DFT results

Calculations on HgI2 in P63mc with r²SCAN+rVV10 yield an enthalpy of formation of -0.2 eV/atom. As measured, HgI2 (α, tetragonal, P42/nmc) has a formation enthalpy of -105 kJ/mol.
With DFT-PBE, we obtain for CsBiTi2O6 in P4/mmm a volume of 16 Å^3/atom.
Calculations on NaScS₂O₈ in R3 with r²SCAN+rVV10 yield a total magnetic moment per atom of 0.0 μB per atom.
With r²SCAN, from the optical spectrum, we obtain for NiScGe in Pnma an intraband plasma frequency of 3.56 eV.
With DFT-r2SCAN, we obtain for Al₄Ra in I4/mmm a total magnetic moment per atom of 0.0 μB per atom.
With DFT-HSE06, we obtain for Nb₂Sn₃ZnBa₆O₁₈ in I4/mmm (carriers: holes) a smallest eigenvalue of the HSE06 hole effective mass tensor of 0.47 m_0, a HSE06 density-of-states hole mass mdh of 1.36 m_0, an assured m*_DOS,h (HSE06) of 1.36 m_0, a hole Fermi surface complexity factor (HSE06) of 2.7, an assured hole Fermi surface complexity factor (HSE06) of 2.7 and a HSE06 minimum direct VB1–VB2 splitting near the VBM of 0.53 eV.
With DFT-PBEsol, we obtain for AgS₂ in Pa3̄ a density of 5.03 g/cm^3 and an electronic DOS g(EF) of 0.44 per eV per atom.
With r²SCAN+rVV10, we obtain for LaBr2 in I4/mmm a total magnetic moment per atom of 0.0 μB per atom.
With phonons alone in r²SCAN, at 300 K, we obtain for YbPb2 in Cmmm an electron MFP at room temperature from r²SCAN of 6.9 nm.
Calculations on Zn₂SeCl₂ in P4̄m2 with r²SCAN+rVV10, averaged at 300 K yield a mean hole effective mass mh* of 0.71 m_0.
Calculations on ScMo6S8 in R-3 with r²SCAN+rVV10 yield a largest principal plasma frequency of 2.35 eV and a plasma frequency ratio (largest/intermediate) of 2.1.
With DFT-r2SCAN, we obtain for KCuZrS3 in Cmcm a volume of 22 Å^3/atom.